Simulation summary

a-InGaZnO (In:Ga:Zn = 3:2:1), In atom (bonded to 5 O; 3.76 Å from the defect) at an O vacancy (charge +2; the missing O was bonded to 3 In and 1 Ga; nearest metals In at 2.3 Å, In at 2.4 Å, Ga at 2.4 Å, In at 2.5 Å and Ga at 3.7 Å); HSE06 on r2SCAN geometries (remark: such values missed their lab check, which had only other elements; a learned potential made the glass); ¹¹⁵In NMR quadrupolar coupling parameter C_Q: 242 MHz
amorphous ternary oxide containing indium and zinc in a mole ratio of 5 to 1, In atom (bonded to 5 O; 3.84 Å from the defect) at interstitial H (charge -1; as a hydroxyl; nearest metals Zn at 2.5 Å, Zn at 2.7 Å, In at 2.8 Å, In at 2.8 Å and In at 2.9 Å); LAK on r2SCAN geometries (remark: such values missed their lab check, which had only other elements; a learned potential made the glass; it may ionize in a larger cell; metals trap two of the electrons, and in HSE06 such forms are almost never as stable as charge +1; the sign means little, as η is near 1); ¹¹⁵In NMR quadrupolar coupling parameter C_Q: 144 MHz
amorphous ternary oxide containing indium and gallium in a mole ratio of 3 to 1, In atom (neighbours O at 2.12, 2.15, 2.21, 2.34, 2.48 and 2.61 Å; H at 1.87 Å; nearest metal In at 3.28 Å; 1.87 Å from the defect) at an O vacancy holding two H (charge 0; as two H on metals; the missing O was bonded to 3 In and 1 Ga; nearest metals In at 2.1 Å, Ga at 2.2 Å, In at 2.3 Å, In at 2.4 Å and In at 3.3 Å); HSE06 on r2SCAN geometries (remark: such values missed their lab check, which had only other elements; a learned potential made the glass); ¹¹⁵In NMR quadrupolar coupling parameter C_Q: -236 MHz; electric field gradient asymmetry parameter: 0.40
a-InGaZnO (In:Ga:Zn = 1:3:2), In atom (bonded to 6 O at 2.12 to 2.24 Å), non-defective cell, melt-quench realization 6; LAK on r2SCAN geometries (remark: such values missed their lab check, which had only other elements; a learned potential made the glass); ¹¹⁵In NMR quadrupolar coupling parameter C_Q: 135 MHz
a-InGaZnO (In:Ga:Zn = 2:1:3), In atom (bonded to 6 O; 3.77 Å from the defect) at an O vacancy holding one H (charge +1; as H on metal; the missing O was bonded to 4 In; nearest metals In at 2.1 Å, In at 2.2 Å, In at 2.4 Å, In at 2.7 Å and Zn at 3.0 Å); LAK on r2SCAN geometries (remark: such values missed their lab check, which had only other elements; a learned potential made the glass; the sign means little, as η is near 1); ¹¹⁵In NMR quadrupolar coupling parameter C_Q: 140 MHz
amorphous ternary oxide containing indium and zinc in a mole ratio of 1 to 1, In atom (bonded to 6 O; 3.57 Å from the defect) at interstitial H (charge -1; as a hydroxyl; nearest metals In at 2.6 Å, Zn at 2.6 Å, In at 2.6 Å, In at 2.9 Å and Zn at 2.9 Å); LAK on r2SCAN geometries (remark: such values missed their lab check, which had only other elements; a learned potential made the glass; metals trap two of the electrons, and in HSE06 such forms are almost never as stable as charge +1; includes a lasting rearrangement of the glass; the sign means little, as η is near 1); ¹¹⁵In NMR quadrupolar coupling parameter C_Q: 191 MHz
amorphous In-Ga-Zn oxide (In:Ga:Zn = 4:1:1), In atom (bonded to 5 O; to 6 O without the defect; 2.00 Å from the defect) at an O vacancy (charge +2; the missing O was bonded to 4 In; nearest metals In at 2.0 Å, In at 2.6 Å, In at 2.6 Å, In at 2.7 Å and In at 3.6 Å); LAK on r2SCAN geometries (remark: such values missed their lab check, which had only other elements; a learned potential made the glass; includes a lasting rearrangement of the glass); ¹¹⁵In NMR quadrupolar coupling parameter C_Q: -240 MHz
a-InGaZnO (In:Ga:Zn = 2:1:1), In atom (bonded to 4 O and 1 H; to 6 O without the defect; 1.85 Å from the defect) at an O vacancy holding one H (charge -1; as H on metal; the missing O was bonded to 3 In and 1 Zn; nearest metals Zn at 1.7 Å, In at 1.9 Å, In at 2.0 Å, In at 2.4 Å and Ga at 3.7 Å); LAK on r2SCAN geometries (remark: such values missed their lab check, which had only other elements; a learned potential made the glass; it may ionize in a larger cell; metals trap two of the electrons, and in HSE06 such forms are almost never as stable as charge +1); ¹¹⁵In NMR quadrupolar coupling parameter C_Q: -105 MHz
a-InGaZnO (In:Ga:Zn = 2:3:1), In atom (bonded to 5 O; 2.89 Å from the defect) at interstitial H (charge +1; as a hydroxyl; nearest metals Ga at 2.3 Å, In at 2.6 Å, In at 2.7 Å, In at 2.9 Å and In at 2.9 Å); r2SCAN (remark: such values missed their lab check, which had only other elements; a learned potential made the glass); ¹¹⁵In NMR quadrupolar coupling parameter C_Q: 215 MHz; electric field gradient asymmetry parameter: 0.79
amorphous In-Ga-Zn oxide (In:Ga:Zn = 2:1:2), In atom (bonded to 6 O at 2.13 to 2.37 Å), defect-free, quenched sample 7; LAK on r2SCAN geometries (remark: such values missed their lab check, which had only other elements; a learned potential made the glass); ¹¹⁵In NMR quadrupolar coupling parameter C_Q: 147 MHz
amorphous ternary oxide containing indium and gallium in a mole ratio of 1 to 1, In atom (bonded to 6 O; 3.29 Å from the defect) at interstitial H (charge -1; as a hydroxyl; nearest metals Ga at 2.6 Å, In at 2.7 Å, In at 2.9 Å, In at 2.9 Å and Ga at 2.9 Å); HSE06 on r2SCAN geometries (remark: such values missed their lab check, which had only other elements; a learned potential made the glass; metals trap two of the electrons, and in HSE06 such forms are almost never as stable as charge +1); ¹¹⁵In NMR quadrupolar coupling parameter C_Q: 260 MHz
amorphous ternary oxide containing indium and zinc in a mole ratio of 2 to 1, In atom (with a share of the trapped electrons; neighbours O at 2.16, 2.17 and 2.19 Å; H at 1.91 Å; nearest metal In at 2.91 Å; 1.56 Å from the defect) at an O vacancy with one H 2.5 Å away (charge -1; as H on metal; the missing O was bonded to 4 In; the metals nearest to the vacant site are In at 1.6 Å, In at 1.9 Å, In at 2.4 Å, In at 2.6 Å and Zn at 3.6 Å); r2SCAN (remark: such values missed their lab check, which had only other elements; a learned potential made the glass; it may ionize in a larger cell; metals trap two of the electrons, and in HSE06 such forms are almost never as stable as charge +1); ¹¹⁵In NMR quadrupolar coupling parameter C_Q: 169 MHz; electric field gradient asymmetry parameter: 0.44
a-InGaZnO (In:Ga:Zn = 10:1:1), In atom (bonded to 5 O at 2.08 to 2.19 Å), non-defective cell, melt-quench realization 5; r2SCAN with semicore states (remark: such values missed their lab check, which had only other elements; a learned potential made the glass); ¹¹⁵In NMR quadrupolar coupling parameter C_Q: 260 MHz
a-InGaZnO (In:Ga:Zn = 3:1:2), In atom (bonded to 6 O; 3.96 Å from the defect) at interstitial H (charge -1; as H on metal; nearest metals Zn at 1.7 Å, In at 1.9 Å, In at 2.2 Å, In at 2.8 Å and In at 3.2 Å); HSE06 on r2SCAN geometries (remark: such values missed their lab check, which had only other elements; a learned potential made the glass; usually not the lowest form at this charge; the sign means little, as η is near 1); ¹¹⁵In NMR quadrupolar coupling parameter C_Q: 138 MHz
amorphous ternary oxide containing indium and zinc in a mole ratio of 1 to 3, In atom (bonded to 6 O; 3.13 Å from the defect) at an O vacancy holding one H (charge -1; as H on metal; the missing O was bonded to 1 In and 3 Zn; nearest metals In at 1.5 Å, Zn at 1.8 Å, Zn at 1.9 Å, Zn at 2.2 Å and In at 3.3 Å); r2SCAN (remark: such values missed their lab check, which had only other elements; a learned potential made the glass; it may ionize in a larger cell; metals trap two of the electrons, and in HSE06 such forms are almost never as stable as charge +1); ¹¹⁵In NMR quadrupolar coupling parameter C_Q: 150 MHz; electric field gradient asymmetry parameter: 0.72
amorphous ternary oxide containing indium and zinc in a mole ratio of 1 to 2, In atom (bonded to 6 O; 3.98 Å from the defect) at an O vacancy holding one H (charge -1; as H on metal; the missing O was bonded to 5 Zn; nearest metals Zn at 1.8 Å, Zn at 1.9 Å, Zn at 2.1 Å, Zn at 2.2 Å and Zn at 2.3 Å); r2SCAN (remark: such values missed their lab check, which had only other elements; a learned potential made the glass; it may ionize in a larger cell; metals trap two of the electrons, and in HSE06 such forms are almost never as stable as charge +1); ¹¹⁵In NMR quadrupolar coupling parameter C_Q: 177 MHz; electric field gradient asymmetry parameter: 0.82
underdense amorphous InGaZnO4 of density 4.75 g/cm³, In atom (bonded to 5 O; 3.85 Å from the defect) at an O vacancy with one H 4.1 Å away (charge +1; as H on metal; the missing O was bonded to 2 Ga and 1 Zn; the metals nearest to the vacant site are Zn at 2.0 Å, Ga at 2.5 Å, Ga at 3.3 Å, In at 3.6 Å and In at 3.7 Å); LAK on r2SCAN geometries (remark: such values missed their lab check, which had only other elements; a learned potential made the glass; includes a lasting rearrangement of the glass); ¹¹⁵In NMR quadrupolar coupling parameter C_Q: 205 MHz
a-InGaZnO (In:Ga:Zn = 1:1:2), In atom (bonded to 5 O; 2.80 Å from the defect) at an O vacancy holding one H (charge +1; as H on metal; the missing O was bonded to 1 In and 2 Zn; nearest metals Zn at 1.9 Å, Zn at 1.9 Å, In at 2.8 Å, Ga at 3.2 Å and Ga at 3.4 Å); r2SCAN (remark: such values missed their lab check, which had only other elements; a learned potential made the glass); ¹¹⁵In NMR quadrupolar coupling parameter C_Q: -421 MHz; electric field gradient asymmetry parameter: 0.30
amorphous In-Ga oxide (In:Ga = 2:1), In atom (bonded to 6 O; 2.73 Å from the defect) at interstitial H (charge +1; as a hydroxyl; nearest metals In at 2.6 Å, Ga at 2.6 Å, In at 2.7 Å, In at 2.8 Å and In at 3.5 Å); LAK on r2SCAN geometries (remark: such values missed their lab check, which had only other elements; a learned potential made the glass); ¹¹⁵In NMR quadrupolar coupling parameter C_Q: 282 MHz
amorphous In-Zn oxide (In:Zn = 1:5), In atom (bonded to 5 O; 3.20 Å from the defect) at an O vacancy with one H 2.6 Å away (charge +1; as H on metal; the missing O was bonded to 1 In and 3 Zn; the metals nearest to the vacant site are Zn at 2.4 Å, Zn at 2.6 Å, Zn at 2.7 Å, In at 2.9 Å and Zn at 3.1 Å); LAK on r2SCAN geometries (remark: such values missed their lab check, which had only other elements; a learned potential made the glass; includes a lasting rearrangement of the glass); ¹¹⁵In NMR quadrupolar coupling parameter C_Q: -194 MHz
a-InGaZnO (In:Ga:Zn = 3:1:1), In atom (bonded to 6 O; 3.76 Å from the defect) at interstitial H (charge -1; as a hydroxyl; nearest metals Ga at 2.5 Å, In at 2.7 Å, Ga at 2.7 Å, In at 2.9 Å and Ga at 3.1 Å); LAK on r2SCAN geometries (remark: such values missed their lab check, which had only other elements; a learned potential made the glass; it may ionize in a larger cell; metals trap two of the electrons, and in HSE06 such forms are almost never as stable as charge +1; includes a lasting rearrangement of the glass); ¹¹⁵In NMR quadrupolar coupling parameter C_Q: 98 MHz
amorphous ternary oxide containing indium and gallium in a mole ratio of 1 to 5, In atom (bonded to 5 O and 1 H; to 5 O without the defect; 2.01 Å from the defect) at an O vacancy holding one H (charge -1; as H on metal; the missing O was bonded to 1 In and 2 Ga; nearest metals Ga at 1.6 Å, In at 1.7 Å, Ga at 2.2 Å, Ga at 3.3 Å and In at 3.4 Å); r2SCAN (remark: such values missed their lab check, which had only other elements; a learned potential made the glass; metals trap two of the electrons, and in HSE06 such forms are almost never as stable as charge +1; includes a lasting rearrangement of the glass); ¹¹⁵In NMR quadrupolar coupling parameter C_Q: 62 MHz; electric field gradient asymmetry parameter: 0.43
amorphous ternary oxide containing indium and gallium in a mole ratio of 1 to 2, In atom (bonded to 6 O; 3.27 Å from the defect) at interstitial H (charge +1; as a hydroxyl; nearest metals Ga at 2.3 Å, Ga at 2.4 Å, In at 2.5 Å, Ga at 3.0 Å and In at 3.0 Å); r2SCAN (remark: such values missed their lab check, which had only other elements; a learned potential made the glass); ¹¹⁵In NMR quadrupolar coupling parameter C_Q: -121 MHz; electric field gradient asymmetry parameter: 0.60
amorphous In-Ga-Zn oxide (In:Ga:Zn = 5:1:6), In atom (bonded to 6 O; 3.06 Å from the defect) at interstitial H (charge +1; as a hydroxyl; nearest metals Zn at 2.5 Å, Zn at 2.5 Å, Zn at 2.5 Å, Zn at 2.6 Å and Zn at 2.8 Å); r2SCAN (remark: such values missed their lab check, which had only other elements; a learned potential made the glass; includes a lasting rearrangement of the glass; the sign means little, as η is near 1); ¹¹⁵In NMR quadrupolar coupling parameter C_Q: 219 MHz; electric field gradient asymmetry parameter: 0.90